{"formula": "(001)-oriented monoclinic RbCrI3 surface", "sg": "C2/c", "case": "Rb-terminated, with 2 I beneath, from the bulk band edges", "xc": "hybrid DFT (HSE06)", "electron affinity [eV]": 3.09}
{"formula": "(210)-oriented orthorhombic Ca2BN2F surface", "sg": "Pnma", "case": "N-terminated, with F beneath, from the bulk band edges", "xc": "hybrid DFT (HSE06)", "electron affinity [eV]": 0.83}
{"formula": "BiInS3", "sg": "Pnma", "case": "(102) surface, ending in S over Bi, from the bulk band edges", "xc": "r2SCAN+rVV10", "electron affinity [eV]": 4.44}
{"formula": "(010)-oriented orthorhombic strontium zirconate surface", "sg": "Cmcm", "case": "Sr2O2-terminated, with O beneath, from the bulk band edges", "xc": "hybrid DFT (HSE06)", "electron affinity [eV]": -0.03}
{"formula": "Nd3UO6Cl3", "sg": "P63/m", "case": "(10-10) surface, ending in Cl over Nd, from the bulk band edges", "xc": "DFT (r2SCAN)", "remark": "4f levels left out", "electron affinity [eV]": 4.39}
{"formula": "(100)-oriented orthorhombic CrThS3 surface", "sg": "Pnma", "case": "terminated by 2 S, with Th and S beneath, from the bulk band edges", "xc": "DFT (r2SCAN)", "electron affinity [eV]": 3.76}
{"formula": "(001)-oriented chalcopyrite magnesium silicon arsenide surface", "case": "terminated by a half-occupied layer of As, with MgSi beneath, from the bulk band edges", "xc": "DFT (r2SCAN)", "electron affinity [eV]": 4.02}
{"formula": "(1-11)-oriented triclinic BaAg2GeSeS3 surface", "sg": "P1", "case": "terminated by 2 S, with BaAg2Ge beneath, from the bulk band edges", "xc": "hybrid DFT (HSE06)", "electron affinity [eV]": 3.73}
{"formula": "(110)-oriented cubic perovskite potassium nickel trifluoride surface", "case": "terminated by a half-occupied layer of F, with KNiF beneath, from the bulk band edges", "xc": "hybrid DFT (HSE06)", "electron affinity [eV]": 2.56}
{"formula": "(100)-oriented monoclinic Ag2HgSiSe2S2 surface", "sg": "C2", "case": "terminated by a half-occupied layer of Ag, with Se beneath, from the bulk band edges", "xc": "DFT (r2SCAN)", "electron affinity [eV]": 4.46}
{"formula": "(10-11)-oriented rhombohedral Ca4RuO6 surface", "sg": "R-3c", "case": "Ca-terminated, with O beneath, from the bulk band edges", "xc": "hybrid DFT (HSE06)", "electron affinity [eV]": 2.03}
{"formula": "(001)-oriented orthorhombic Rb2CuBr3 surface", "sg": "Pnma", "case": "Rb-terminated, with Br beneath, from the bulk band edges", "xc": "r2SCAN+rVV10", "electron affinity [eV]": 0.77}
{"formula": "(11-20)-oriented rhombohedral Sr4SnO6 surface", "sg": "R-3c", "case": "terminated by 2 Sr, with 2 O beneath, from the bulk band edges", "xc": "DFT (r2SCAN)", "electron affinity [eV]": 0.57}
{"formula": "ZrGe2O6", "sg": "C2/c", "case": "(11-1) surface, ending in O over Ge, from the bulk band edges", "xc": "hybrid DFT (HSE06)", "electron affinity [eV]": 3.39}
{"formula": "(110)-oriented tetragonal ZnIn2SnP4 surface", "sg": "I-42m", "case": "ZnSnP2-terminated, with P beneath, from the bulk band edges", "xc": "DFT (r2SCAN)", "electron affinity [eV]": 4.38}
{"formula": "(013)-oriented orthorhombic Ba2CaF6 surface", "sg": "Immm", "case": "F-terminated, with 2 F beneath, from the bulk band edges", "xc": "DFT (r2SCAN)", "electron affinity [eV]": 0.53}